Simulation summary

[r2SCAN+rVV10] Au2Bi2Ca (#11): Ca 3d contribution to N(EF) in states per eV per Ca atom = 0.11, Au 5d contribution to N(EF) in states per eV per Au atom = 0.046, Bi 6s contribution to N(EF) in states per eV per Bi atom = 0.025, Bi 6p contribution to N(EF) in states per eV per Bi atom = 0.29